DFT results

crystal & space group & case & functional & remark & result & measured \\
\hline
HfSiO$_4$ & I4$_1$md & - & LAK & doubtful: it includes the strain energy of another functional's geometry & ΔE$_f$ -3.21 eV per atom & HfSiO4 (hafnon (zircon structure), I41/amd): formation enthalpy -2050.6 kJ/mol (298 K, drop solution calorimetry) \\
monoclinic HfO$_2$(010) & P2$_1$/c & 5.2 Å slab & PW91 & doubtful: the cell's symmetry or starting geometry may have kept it from a lower structure & E$_{vac}$ − E$_{VBM}$ 3.98 eV & - \\
hP12-WB$_2$ & P6$_3$/mmc & neutral carbon interstitial, supercell of 48 atoms & GGA-PBE & - & maximum change in position of a host atom 0.771 angstrom & - \\
ordered GaTe$_{0.25}$Se$_{0.75}$ & Cm & isolated sheet, 1-layer & MACE-MPA-0+D3(BJ) (machine-learned potential) & - & ΔE$_f$ -0.46 eV per atom & - \\